DFT results

Co₃Ni₅ [Cmmm, #65], Pt substituting for Ni (site 3 of 3), site fraction 1/20 | DFT (r2SCAN) | cell parameter a: 6.922 Å | lattice parameter b: 7.176 Å | c-axis length: 3.481 Å | average nearest-neighbor distance at the 12-coordinate dopant site: 2.537 Å | lattice volume change on a per-atom basis: 1.777 %
Ti₂MnIr₂NiAl₂ [P4̄m2, #115], Pt substituting for Ir (site 1 of 2), site fraction 1/8 | DFT (r2SCAN) | density of electronic states g(E) within roughly 0.4 eV on either side of the Fermi level: 0.373 states/eV per atom
Ir₂Si [Pnma, #62], Sb substituting for Si, site fraction 1/8 | DFT (r2SCAN) | substitutional energy: 2.7 eV
Ca3Mg4 [I4/mmm], (101) surface, 11.1 Å film | DFT (r2SCAN) (remark: doubtful) | density of electronic states g(E) within roughly 0.2 eV on either side of the Fermi level: 0.680 states/eV per atom
CeRuAsO(1 0 0) surface [P4/nmm, #129], film thickness 12.2 Å | DFT-PBEsol | net magnetic moment μ: 0.1 μ_B/atom
Ba₂SiS₄ [Ama2, #40] | DFT (r2SCAN) | cell parameter a: 10.15 Å | lattice parameter b: 10.66 Å | c-axis length: 7.409 Å
HgZn₄STe₄ [R3m, #160] | hybrid DFT (HSE06) | average volume per atom: 28 Å^3/atom
Y₂Ni₄SnGe₃ [P4̄m2, #115], neutral Ge-on-Ni antisite defect (site 2 of 3), 30-atom supercell, elemental reference states | DFT (r2SCAN) (remark: doubtful) | energy of formation: 1.0 eV
Ca₆Al₂O [C2/m, #12], neutral O interstitial, periodic cell with 36 atoms | DFT (r2SCAN) | density of electronic states g(E) within roughly 0.4 eV on either side of the Fermi level: 0.620 states/eV per atom
Fe₈Al [I4/mmm, #139], neutral Al-on-Fe antisite defect (next to 2 Al and 12 Fe), 27-atom supercell, Al-rich conditions | DFT-PBEsol | energy of formation: -0.5 eV
Mo4Rh5Zn [P4/mmm], (110) surface, 3.9 Å film | HSEsol | work function φ: 4.6 eV
Li, thin (0001)-oriented layer, approximately 15 Å thick, with Ag on the outermost Li sites | AM05 | density of electronic states g(E) within roughly 0.2 eV on either side of the Fermi level: 0.376 states/eV per atom
ScAgZn₂ [Fm3̄m, #225] | DFT (LDA) | density of electronic states g(E) within roughly 0.4 eV on either side of the Fermi level: 0.390 states/eV per atom
MgHfFe₄ [F4̄3m, #216], neutral missing Hf atom, periodic cell with 24 atoms | PBEsol+DMFT | largest persistent d-electron local moment in the paramagnet: 1.218 μ_B | largest instantaneous d-electron local moment: 2.084 μ_B
AgCuAl₂S₄(1 0 0) surface [I4̄2m, #121], film thickness 10.6 Å | r2SCAN+D3(BJ)-ATM | EA: 5.0 eV
TaWS₃Se [Pm, #6] | optB88-vdW | density of electronic states g(E) within roughly 0.4 eV on either side of the Fermi level: 0.462 states/eV per atom
PtRhNiAl₃ [I4/mmm, #139] | DFT (r2SCAN) | density of electronic states g(E) within roughly 0.4 eV on either side of the Fermi level: 0.365 states/eV per atom | polycrystalline shear modulus in the Voigt-Reuss-Hill approximation: 85.42 GPa | Young's modulus (Voigt–Reuss–Hill average): 224.1 GPa | Poisson's ratio from the Hill-averaged bulk and shear moduli: 0.312 | longitudinal sound speed in the polycrystalline material: 5.816 km/s | shear sound speed (polycrystalline): 3.040 km/s
In₂GaAl₃Sb₆ [Pmm2, #25], neutral missing Al atom (site 2 of 2), periodic cell with 48 atoms | r2SCAN+rVV10 | computed largest energy gap near the Fermi level: 0.707 eV | computed ε(lowest unoccupied) − ε(highest occupied): 0.000 eV
Be₂FeRuSi₂ [Amm2, #38] | hybrid DFT (HSE06) | computed band gap: 1.0 eV
Au₄Cu₅Zn, thin (100)-oriented layer, about 13 Å thick, orientation given in the ordered crystal's axes, with mercury in place of the outermost gold | hybrid DFT (HSE06) | work function φ: 4.2 eV
ZrSnO₄(0 0 1) surface [C2/c, #15], film thickness 7.6 Å | DFT (r2SCAN) | γ_surf: 1.3 J m⁻²
Au2Al [Pnma], (100) surface, 10.2 Å film | hybrid DFT (HSE06) | computed band gap: 0.0 eV; vs experimental value: bulk Au2Al (phase not stated): band gap 0 eV (metallic, no gap)
ScZr₂Zn₅(1 0 0) surface [I4/mmm, #139], film thickness 6.6 Å | DFT-PBEsol | computed band gap: 0.0 eV
YZrCo2 [P4/mmm] | r2SCAN-L | net magnetic moment μ: 0.3 μ_B/atom